First-principles data

Task: estimate the LDA against the same mixture result for NaLa2PS2 (P-3m1) (compare: mixture).
Answer: energy in LDA above the mixture of its competing phases 4 meV per atom

Q: What does LDA against the same mixture give for SrCoOSe (P63mc) (compare: mixture)?
A: The energy in LDA above the mixture of its competing phases is 77 meV per atom.

Q: What does LDA against the same mixture give for NaBaFe$_{2}$O$_{6}$ (P4/mmm) (compare: mixture)?
A: The energy in LDA above the mixture of its competing phases is 135 meV per atom.

Task: estimate the LDA against the same mixture result for Na$_{3}$ThCl$_{7}$ (P6$_{3}$mc) (compare: mixture).
Answer: energy in LDA above the mixture of its competing phases 42 meV per atom

Q: What does LDA against the same mixture give for Sc$_{3}$TlB (Pm$\bar{3}$m) (compare: mixture)?
A: The energy in LDA above the mixture of its competing phases is 114 meV per atom.

Q: What does LDA against the same mixture give for Mg(ClO$_{4}$)$_{2}$ (I$\bar{4}$m2) (compare: mixture)?
A: The energy in LDA above the mixture of its competing phases is 12 meV per atom.

Task: estimate the LDA against the same mixture result for demicheleite-(Cl) (BiSCl) (Pnma) (compare: mixture).
Answer: energy in LDA above the mixture of its competing phases -29 meV per atom

Task: estimate the LDA against the same mixture result for ThZrO$_{4}$ (C2/c) (compare: mixture).
Answer: energy in LDA above the mixture of its competing phases 62 meV per atom

Q: What does LDA against the same mixture give for ReO3-type CaZrF$_{6}$ (compare: mixture)?
A: The energy in LDA above the mixture of its competing phases is 77 meV per atom.

Task: estimate the LDA against the same mixture result for MnPO$_{3}$F (P6$_{3}$mc) (compare: mixture).
Answer: energy in LDA above the mixture of its competing phases 9 meV per atom